Simulation summary

- LaLuS2 in R-3m: HSE06 energy of formation -2.20 eV/atom
- LaSH in #187: PBEsol energy of formation -1.64 eV/atom
- ordered SrTe0.25S0.75 in #221: PET-OMat-S+D3(BJ) (machine-learned potential) energy of formation -2.09 eV/atom
- LuVN2 in #194: HSE06 energy of formation -1.36 eV/atom
- MnRhPtSn in #216: PET-OMat-S (machine-learned potential) energy of formation -0.37 eV/atom
- NiSi2 in Fm-3m: LDA (remark: doubtful: it includes the strain energy of another functional's geometry) energy of formation -0.46 eV/atom; vs experiment: formation enthalpy -94.2 kJ/mol (298 K)
- BeInAlSeS3 in #1: HSE06 energy of formation -0.96 eV/atom
- LuAlTa2O8 in #44: MACE-MPA-0 (machine-learned potential) energy of formation -3.21 eV/atom